Computed values

rhombohedral ordered ScIn0.5Al0.5O3 (R3, No. 146) was studied in MACE-MPA-0 (machine-learned potential), where its minimum optical phonon frequency ω_min at the Γ point (imaginary modes negative) equals 155.4 1/cm. Within DFT-PBE, ZB InP (-4.5% (001) biaxial strain, out-of-plane dimension fixed) is found to have a minimum optical phonon frequency ω_min at the Γ point (imaginary modes negative) of 316.2 1/cm. monoclinic Hf3Si3N8 (Pm, No. 6) was studied in PET-MAD-S 1.6 (machine-learned potential), where its minimum optical phonon frequency ω_min at the Γ point (imaginary modes negative) equals 59.65 1/cm. Within DFT-r2SCAN, tetragonal NaLiTe (P4/nmm, No. 129) is found to have a minimum optical phonon frequency ω_min at the Γ point (imaginary modes negative) of 72.44 1/cm, an average high-frequency dielectric constant of 4.631, a directionally averaged long-wavelength refractive index of 2.152 and a signed birefringence (nε − nω) of -0.036. monoclinic In3Ga2AlN6 (Cm, No. 8) was studied in PET-MAD-S 1.6 (machine-learned potential), where its minimum optical phonon frequency ω_min at the Γ point (imaginary modes negative) equals 92.95 1/cm. Within DFT-r2SCAN, TaIr (P4/mmm) is found to have a minimum optical phonon frequency ω_min at the Γ point (imaginary modes negative) of 123.3 1/cm. Within PET-OMat-S (machine-learned potential), ZrTa2Nb2N5 (R3m) is found to have a minimum optical phonon frequency ω_min at the Γ point (imaginary modes negative) of 74.92 1/cm. antifluorite Rb2S (Fm-3m) (at 3 GPa) was studied in DFT-PBE, where its minimum optical phonon frequency ω_min at the Γ point (imaginary modes negative) equals 95.64 1/cm and its average high-frequency dielectric constant equals 3.266. orthorhombic ordered In0.5Al0.5N (Pmc21, No. 26) was studied in DFT-r2SCAN, where its minimum optical phonon frequency ω_min at the Γ point (imaginary modes negative) equals 98.54 1/cm. Within PBE+D3(BJ), CuZnAlSb2 (Pmmm) is found to have a minimum optical phonon frequency ω_min at the Γ point (imaginary modes negative) of -108.2 1/cm. alpha-Li3N (+1% strain along the [0001] axis, no transverse cell relaxation) was studied in DFT-PBEsol (remark: doubtful), where its minimum optical phonon frequency ω_min at the Γ point (imaginary modes negative) equals -99.45 1/cm, its average high-frequency dielectric constant equals 5.997 and its directionally averaged long-wavelength refractive index equals 2.449. As measured, unstrained Li3N (P6/mmm) has a refractive index of 2.12 (at 589 nm, only one index listed). zinc blende CdS (+1.5% strain applied along the [001] axis) was studied in DFT-PBEsol, where its minimum optical phonon frequency ω_min at the Γ point (imaginary modes negative) equals 232.1 1/cm.